Computed values

gas-phase ligand exchange Mo((CH3)3CN)2(N(CH3)2)2 + AlH(CH3)2 → MoH((CH3)3CN)2(N(CH3)2) + Al(N(CH3)2)(CH3)2 | ωB97X-D3(BJ) | length of the newly formed Mo–H bond in the first product: 1.72 Å | Mo-H Mayer BO (bond formed, product 1): 0.90 | q_Hirshfeld(Mo) in product 1: 0.65 e | length of the new aluminum–nitrogen bond in the second reaction product: 1.78 Å | Mayer bond order of the new Al-N bond in the second product: 1.14 | q_Hirshfeld(Al) in product 2: 0.57 e
product complex of the gas-phase reaction MoH2Cp2 + Si(OH)3(Si(OH)3) → MoH(Si(OH)3)Cp2 + SiH(OH)3, singlet; second reactant: a molecular model of an oxygen vacancy, which is an Si-Si bond; surface modeled: silica | ωB97X-D3(BJ) | molybdenum–hydrogen distance for the bond that the reaction cleaves: 3.98 Å | Mayer bond order of the Mo–H bond broken in the reaction: 0.00 | length of the Si-Si bond cleaved in the reaction: 4.20 Å | MBO(Si–Si), bond broken by the reaction: 0.00 | Mo–Si separation for the bond created by the reaction: 2.46 Å | MBO of the Mo–Si bond that forms in the reaction: 0.92